Computed values

According to r2SCAN meta-GGA, monoclinic La3Pt3Al8 intermetallic in C2/m has a width of hyperbolic range of 0.00 eV and a mean interband ε2 from 800 to 2500 nm of 39.

According to r2SCAN meta-GGA, Mg2PtIn8 in P4/mmm has a width of hyperbolic range of 0.00 eV and a mean interband ε2 from 800 to 2500 nm of 79.

At the r2SCAN meta-GGA level, Ca2Pd5Ga4 in Fmmm shows a width of hyperbolic range of 0.00 eV and a mean interband ε2 from 800 to 2500 nm of 42.

At the r2SCAN meta-GGA level, tetragonal ordered Ta0.375Nb0.625 in P4/mmm shows a width of hyperbolic range of 0.00 eV and a mean interband ε2 from 800 to 2500 nm of 9.2.

At the r2SCAN meta-GGA level, Y3Pd5Cu2 in P4/mbm shows a width of hyperbolic range of 0.00 eV and a mean interband ε2 from 800 to 2500 nm of 43.

According to r2SCAN meta-GGA, tetragonal lanthanum magnesium germanide LaMg4Ge2 in P42/mnm has a width of hyperbolic range of 0.00 eV and a mean interband ε2 from 800 to 2500 nm of 33.

According to r2SCAN meta-GGA, tetragonal dysprosium rhodium silicide DyRh2Si2 in I4/mmm has a width of hyperbolic range of 0.00 eV and a mean interband ε2 from 800 to 2500 nm of 32.

At the r2SCAN meta-GGA level, tetragonal Sr2Pd4Ge3As in P-4m2 shows a width of hyperbolic range of 0.00 eV and a mean interband ε2 from 800 to 2500 nm of 38.

According to r2SCAN meta-GGA, tetragonal Sr3Pd2 intermetallic in P4/mbm has a width of hyperbolic range of 0.00 eV and a mean interband ε2 from 800 to 2500 nm of 31.

According to r2SCAN meta-GGA, BaCaAu5Si2 in P4/mmm has a width of hyperbolic range of 0.00 eV and a mean interband ε2 from 800 to 2500 nm of 19.

According to r²SCAN+rVV10, rhombohedral Ag4Ge2Te5 in R-3m has a width of hyperbolic range of 0.00 eV and a mean interband ε2 from 800 to 2500 nm of 22.

According to r2SCAN meta-GGA, Au2Zn2Sn in I4/mmm has a width of hyperbolic range of 0.00 eV and a mean interband ε2 from 800 to 2500 nm of 59.

According to r²SCAN+rVV10, monoclinic AgOs2O2Br6 in Cm has a width of hyperbolic range of 0.71 eV and a mean interband ε2 from 800 to 2500 nm of 4.1.

According to r2SCAN meta-GGA, tetragonal LaRhSn5 intermetallic in P4/mmm has a width of hyperbolic range of 0.00 eV and a mean interband ε2 from 800 to 2500 nm of 49.

According to r2SCAN meta-GGA, tetragonal Pd12SiBi3 in P4/mmm has a width of hyperbolic range of 0.00 eV and a mean interband ε2 from 800 to 2500 nm of 31.

At the r2SCAN meta-GGA level, tetragonal Ta2NbRu intermetallic in P4/mmm shows a width of hyperbolic range of 0.00 eV and a mean interband ε2 from 800 to 2500 nm of 48.

According to r2SCAN meta-GGA, Ni2Rh4Sn2B in I4/mmm has a width of hyperbolic range of 0.00 eV and a mean interband ε2 from 800 to 2500 nm of 55.

According to r2SCAN meta-GGA, tetragonal lanthanum nickel gallium silicide LaNi2GaSi in P4/nmm has a width of hyperbolic range of 0.00 eV and a mean interband ε2 from 800 to 2500 nm of 30.

According to r2SCAN meta-GGA, DyNiAl2 in Cmcm has a width of hyperbolic range of 0.00 eV and a mean interband ε2 from 800 to 2500 nm of 26.

At the r2SCAN meta-GGA level, MnTiN2 in I41/amd shows a width of hyperbolic range of 0.00 eV and a mean interband ε2 from 800 to 2500 nm of 19.

At the r2SCAN meta-GGA level, tetragonal strontium silver arsenide SrAg2As2 in I4/mmm shows a width of hyperbolic range of 0.00 eV and a mean interband ε2 from 800 to 2500 nm of 15.

At the r2SCAN meta-GGA level, rhombohedral Zn6InGa12 intermetallic in R-3m shows a width of hyperbolic range of 0.00 eV and a mean interband ε2 from 800 to 2500 nm of 109.

At the r2SCAN meta-GGA level, tetragonal Sr2Rh3PdSn4 intermetallic in P-4m2 shows a width of hyperbolic range of 0.00 eV and a mean interband ε2 from 800 to 2500 nm of 38.

At the r2SCAN meta-GGA level, tetragonal Y5Rh4Cu intermetallic in P4/mmm shows a width of hyperbolic range of 0.00 eV and a mean interband ε2 from 800 to 2500 nm of 36.

According to r2SCAN meta-GGA, hexagonal TbPdAl has a width of hyperbolic range of 0.00 eV and a mean interband ε2 from 800 to 2500 nm of 39.

At the r2SCAN meta-GGA level, hexagonal zirconium gold boride Zr5Au3B in P63/mcm shows a width of hyperbolic range of 0.00 eV and a mean interband ε2 from 800 to 2500 nm of 37.

According to r2SCAN meta-GGA, tetragonal MgAgIn2 intermetallic in I4/mmm has a width of hyperbolic range of 0.00 eV and a mean interband ε2 from 800 to 2500 nm of 65.

At the r²SCAN+rVV10 level, tetragonal SnBi intermetallic in P4/nmm shows a width of hyperbolic range of 0.00 eV and a mean interband ε2 from 800 to 2500 nm of 29.

According to r2SCAN meta-GGA, tetragonal ordered Ba0.8Sr0.2Zn in P4/mmm has a width of hyperbolic range of 0.00 eV and a mean interband ε2 from 800 to 2500 nm of 24.

At the r2SCAN meta-GGA level, orthorhombic La6In5Bi intermetallic in Immm shows a width of hyperbolic range of 0.00 eV and a mean interband ε2 from 800 to 2500 nm of 32.

According to r2SCAN meta-GGA, monoclinic ordered Ta2.5Nb2.5Rh in C2/m has a width of hyperbolic range of 0.00 eV and a mean interband ε2 from 800 to 2500 nm of 76.

At the r2SCAN meta-GGA level, rhombohedral calcium platinum antimonide Ca2Pt3Sb in R-3m shows a width of hyperbolic range of 0.00 eV and a mean interband ε2 from 800 to 2500 nm of 45.